Calculated properties

## FeF3(01-12) at its fivefold site, reaction Fe* + 3 F* + CH4(g) → Fe vacancy + FeF2(CH3)(g) + HF(g) at a top Fe atom (originally bonded to 5 F), 1.33 nm² cell
HSE06-D3(BJ)//r2SCAN+rVV10 results
remark: r2SCAN+rVV10 missed its lab check on which materials etch
overall reaction energy per atom removed: 5.52 eV

## 5-coordinated surface site of GaF3 (01-12), reaction Ga* + 3 F* + H2O(g) → Ga vacancy + GaF2(OH)(g) + HF(g) at a top Ga atom (originally bonded to 5 F), 2.01 nm² slab cell
rev-vdW-DF2//r2SCAN+rVV10 results
remark: r2SCAN+rVV10 missed its lab check on which materials etch
overall reaction energy per atom removed: 3.88 eV

## β-ZrF4(100) with one ZrF4 adunit, reaction Zr* + 4 F* + 3 CF3COOH(g) → ZrF(CF3COO)3(g) + 3 HF(g) at the added Zr atom (originally bonded to 6 F), 1.54 nm² slab cell
HSE06-D3(BJ)//r2SCAN+rVV10 results
remark: r2SCAN+rVV10 missed its lab check on which materials etch
overall reaction energy per atom removed: 2.28 eV

## (111) surface of CdF2, reaction Cd* + 2 F* + 2 SiBr4(g) → Cd vacancy + CdBr2(g) + 2 SiFBr3(g) at a top Cd atom (originally bonded to 7 F), 1.50 nm² slab cell
r2SCAN+rVV10 results
remark: this method missed its lab check on which materials etch
overall reaction energy per atom removed: 1.53 eV

## BaF2(111), reaction Ba* + 2 F* + 2 SiCl4(g) → Ba vacancy + BaCl2(g) + 2 SiFCl3(g) at a top Ba atom (originally bonded to 7 F), 1.48 nm² cell
RPBE//r2SCAN+rVV10 results
remark: r2SCAN+rVV10 missed its lab check on which materials etch
overall reaction energy per atom removed: 3.03 eV

## 5-coordinated surface site of ScF3 (100), reaction Sc* + 3 F* + CH3COOH(g) → Sc vacancy + ScF2(CH3COO)(g) + HF(g) at a top Sc atom (originally bonded to 5 F), 1.62 nm² slab cell
RPBE//r2SCAN+rVV10 results
remark: r2SCAN+rVV10 missed its lab check on which materials etch; includes a rearrangement of the surface; the vacancy's form may be peculiar to r2SCAN+rVV10
overall reaction energy per atom removed: 4.35 eV

## fluorinated monoclinic HfO2(-111), with 18.3 F per nm², reaction Hf* + 4 F* + PEt3(g) → Hf vacancy + HfF4(PEt3)(g) at a top Hf atom (originally bonded to 6 F; already out on the surface, 6.3 Å from its lattice site), in a rebuilt form of the surface, 1.31 nm² cell
HSE06-D3(BJ)//r2SCAN+rVV10 results
remark: not checked against measurements; the surface has many rebuilt forms, and lower ones may exist; the surface is metastable, as it has a lower form
overall reaction energy per atom removed: 1.42 eV

## bulk SnF4 [I4/mmm], etch reaction SnF4(s) + N2H4(g) → SnF4(N2H4)(g)
HSE06-D3(BJ)//r2SCAN+rVV10 results
remark: only r2SCAN+rVV10 has a lab check's verdict
overall reaction energy per atom removed: 0.44 eV

## ZnF2(101), reaction Zn* + 2 F* + 2 Sn(acac)2(g) → Zn vacancy + Zn(acac)2(g) + 2 SnF(acac)(g) at a top Zn atom (originally bonded to 5 F), 1.32 nm² cell
RPBE//r2SCAN+rVV10 results
remark: r2SCAN+rVV10 missed its lab check on which materials etch
overall reaction energy per atom removed: 0.40 eV

## α-phase PdCl2(110), reaction Pd* + 2 Cl* + Hhfac(g) → Pd vacancy + PdCl(hfac)(g) + HCl(g) at a top Pd atom (originally bonded to 4 Cl), 1.55 nm² slab cell
HSE06-D3(BJ)//r2SCAN+rVV10 results
remark: r2SCAN+rVV10 missed its lab check on which materials etch
overall reaction energy per atom removed: 5.23 eV

## α-AlF3(01-12) at its sixfold site, reaction Al* + 3 F* + CH3COOH(g) → Al vacancy + AlF2(CH3COO)(g) + HF(g) at a top Al atom (originally bonded to 6 F), 1.92 nm² cell
HSE06-D3(BJ)//r2SCAN+rVV10 results
remark: r2SCAN+rVV10 missed its lab check on which materials etch
overall reaction energy per atom removed: 4.80 eV

## (110) surface of NiF2, reaction Ni* + 2 F* + 2 PMe3(g) → Ni vacancy + NiF2(PMe3)2(g) at a top Ni atom (originally bonded to 5 F), 1.20 nm² slab cell
r2SCAN+rVV10 results
remark: not checked against measurements
overall reaction energy per atom removed: 2.45 eV

## (100) crystal face of the δ form of ZnCl2, reaction Zn* + 2 Cl* + 2 SMe2(g) → Zn vacancy + ZnCl2(SMe2)2(g) at a top Zn atom (originally bonded to 4 Cl), 1.82 nm² slab cell
HSE06-D3(BJ)//r2SCAN+rVV10 results
remark: not checked against measurements
overall reaction energy per atom removed: 0.95 eV

## SnO2 bulk phase [P42/mnm], etch reaction SnO2(s) + 4 Htfac(g) → Sn(tfac)4(g) + 2 H2O(g) (tfac = trifluoroacetylacetonate)
HSE06-D3(BJ)//r2SCAN+rVV10 results
remark: only r2SCAN+rVV10 has a lab check's verdict
overall reaction energy per atom removed: 1.18 eV

## (10-14) surface of MgCl2, reaction Mg* + 2 Cl* + 2 PF3(g) → Mg vacancy + MgCl2(PF3)2(g) at a top Mg atom (originally bonded to 5 Cl), 1.56 nm² slab cell
r2SCAN+rVV10 results
remark: not checked against measurements
overall reaction energy per atom removed: 2.62 eV

## HfF4(100) surface with one added formula unit of HfF4, reaction Hf* + 4 F* + 2 HCOOH(g) → HfF2(HCOO)2(g) + 2 HF(g) at the added Hf atom (originally bonded to 6 F), 1.52 nm² slab cell
ωB97M-V//r2SCAN+rVV10 results
remark: r2SCAN+rVV10 missed its lab check on which materials etch
overall reaction energy per atom removed: 2.38 eV

## InF3 bulk phase [R-3c], etch reaction InF3(s) + 2 Hdmae(g) → InF(dmae)2(g) + 2 HF(g) (dmae = 2-dimethylaminoethoxide)
RPBE//r2SCAN+rVV10 results
remark: only r2SCAN+rVV10 has a lab check's verdict
overall reaction energy per atom removed: 1.49 eV

## β-PbF2 (111) facet, reaction Pb* + 2 F* + TMEDA(g) → Pb vacancy + PbF2(TMEDA)(g) (TMEDA = tetramethylethylenediamine) at a top Pb atom (originally bonded to 7 F), 1.35 nm² slab cell
ωB97M-V//r2SCAN+rVV10 results
remark: not checked against measurements; the vacancy's form may be peculiar to r2SCAN+rVV10
overall reaction energy per atom removed: 1.48 eV

## SrF2 bulk phase [Fm-3m], etch reaction SrF2(s) + iPrOH(g) → SrF(OiPr)(g) + HF(g)
HSE06-D3(BJ)//r2SCAN+rVV10 results
remark: only r2SCAN+rVV10 has a lab check's verdict
overall reaction energy per atom removed: 5.24 eV

## CaF2 bulk phase [Fm-3m], etch reaction CaF2(s) + 2 HBr(g) → CaBr2(g) + 2 HF(g)
HSE06-D3(BJ)//r2SCAN+rVV10 results
remark: only r2SCAN+rVV10 has a lab check's verdict
overall reaction energy per atom removed: 3.74 eV

## Co(0001) with an adatom, reaction Co* + Hhfac(g) → Co(hfac)(g) + 0.5 H2(g) at the added Co atom (originally bonded to 3 Co), 1.31 nm² cell
rev-vdW-DF2//r2SCAN+rVV10 results
remark: not checked against measurements
overall reaction energy per atom removed: 1.79 eV

## clean Y2O3(111) surface of the bixbyite phase, reaction Y* + 3 HCl(g) + 2 PMe3(g) → Y vacancy holding 3 H + YCl3(PMe3)2(g) at a top Y atom (originally bonded to 5 O), 1.94 nm² slab cell
HSE06-D3(BJ)//r2SCAN+rVV10 results
remark: not checked against measurements
overall reaction energy per atom removed: -2.88 eV

## fluorinated (0001)-oriented alpha-phase Al2O3, fluorine areal density 10.2×10¹⁴ cm⁻², reaction Al* + 3 F* + 2 CH3COOH(g) → Al vacancy + AlF(CH3COO)2(g) + 2 HF(g) at a top Al atom (originally bonded to 3 F and 3 O), rebuilt surface structure, A_cell = 1.37 nm²
r2SCAN+rVV10 results
remark: this method missed its lab check on which materials etch; the surface has many rebuilt forms, and lower ones may exist
overall reaction energy per atom removed: 4.35 eV

## (001) surface of CuCl2, reaction Cu* + 2 Cl* + 2 H(Me2amd)(g) → Cu vacancy + Cu(Me2amd)2(g) + 2 HCl(g) (Me2amd = N,N'-dimethylacetamidinate) at a top Cu atom (originally bonded to 4 Cl), 1.67 nm² slab cell
HSE06-D3(BJ)//r2SCAN+rVV10 results
remark: r2SCAN+rVV10 missed its lab check on which materials etch; a lower magnetic state may exist; its electronic state is in doubt
overall reaction energy per atom removed: 4.24 eV